Calculated properties

Al5W in P6322, 0.2 at.% excess W by PBEsol + transition-state theory with r2SCAN vibrations (remark: the same calculation in r2SCAN missed its lab check on diffusion in compounds; a lower path may exist) => E_a of W net-transport diffusivity (not tracer) at 300 °C, ⊥ c 2.82 eV, log10[D_W (cm² s⁻¹)] for net mass transport, not tracer diffusion, at 100 °C, ⊥ c -41.6, log10[D_W (cm² s⁻¹)] for net mass transport, not tracer diffusion, at 300 °C, ⊥ c -28.3, log10[D_W (cm² s⁻¹)] for net mass transport, not tracer diffusion, at 400 °C, ⊥ c -24.7
pentatungsten trisilicide in I4/mcm, stoichiometric compound by PBEsol + transition-state theory with r2SCAN vibrations (remark: the same calculation in r2SCAN missed its lab check on diffusion in compounds; leaves out a mechanism that could be faster; a lower path may exist) => diffusion activation energy Q of W in the c direction at 300 °C (net atomic transport, not tracer) 3.38 eV, base-10 logarithm of the net-transport diffusion coefficient of tungsten along [001], as distinct from its tracer value, in cm²/s at 100 °C -46.8, base-10 logarithm of the net-transport diffusion coefficient of tungsten along [001], as distinct from its tracer value, in cm²/s at 300 °C -30.9, base-10 logarithm of the net-transport diffusion coefficient of tungsten along [001], as distinct from its tracer value, in cm²/s at 400 °C -26.5
tungsten in Im-3m by r2SCAN + transition-state theory with r2SCAN vibrations (remark: this method missed its lab check on diffusion in compounds, but not in pure metals) => activation energy for net-transport (not tracer) diffusion of W at 300 °C 5.50 eV, log₁₀(D / cm² s⁻¹) for net W transport at 100 °C (non-tracer) -75.5, log₁₀(D / cm² s⁻¹) for net W transport at 300 °C (non-tracer) -49.6, log₁₀(D / cm² s⁻¹) for net W transport at 400 °C (non-tracer) -42.4, frequency factor D_0 for net W transport (not the tracer value) 0.05 cm²/s, activation volume ΔV* of the net-transport diffusion coefficient of W (not the tracer coefficient) 0.69 atomic volumes